First-principles data

Formula; Case; Theory; Remark; Result
clean Si0.5Ge0.5(001)-2×1, strained to the lattice of Si (−2.0%); reaction SiH4(g) → SiH3* + H* (dissociative adsorption) at the two atoms of one dimer (bare Ge and bare Ge), 2.36 nm² cell; transition-state theory on r²SCAN+rVV10; "this method missed its lab check on barriers; one random arrangement of the alloy"; log10(k/s⁻¹) from the adsorbed state at 800 °C 9.2
amorphous In-Ga-O with In:Ga = 1:5; Ga atom (bonded to 4 O at 1.80 to 1.94 Å), defect-free, melt-quenched sample 2; LAK on r²SCAN geometries; "such values missed their lab check; a learned potential made the glass"; C_Q(⁷¹Ga) -22.7 MHz
a free-standing (210) film of 26 cation layers cut from rock salt (Fm-3m) MgO; bare; r²SCAN+rVV10; not checked against measurements; "effective coordination number (ECoN) of cation layer 1, counted from the surface (average of the two surfaces) 3.9; effective coordination number (ECoN) of cation layer 2, counted from the surface (average of the two surfaces) 4.9; effective coordination number (ECoN) of cation layer 3, counted from the surface (average of the two surfaces) 5.8; effective coordination number (ECoN) of cation layer 4, counted from the surface (average of the two surfaces) 6.0; effective coordination number (ECoN) of cation layer 5, counted from the surface (average of the two surfaces) 6.0; effective coordination number (ECoN) of cation layer 6, counted from the surface (average of the two surfaces) 6.0"
the reaction CH2NH* → CH2N* + H* on Rh(111); -; harmonic transition-state theory on r²SCAN+rVV10//rev-vdW-DF2; "the same calculation in rev-vdW-DF2 missed its lab check on barriers; the slab's lower magnetic state isn't used"; "log10 k_fwd (s⁻¹) at 200 °C 4.2; log10 k_fwd (s⁻¹) at 300 °C 5.8; log10 k_fwd (s⁻¹) at 400 °C 7.0; base-10 logarithm of the per-site reverse rate constant in s⁻¹ at 300 °C and unit coverages 2.1; reactive sticking coefficient at 300 °C (log10) 0.0"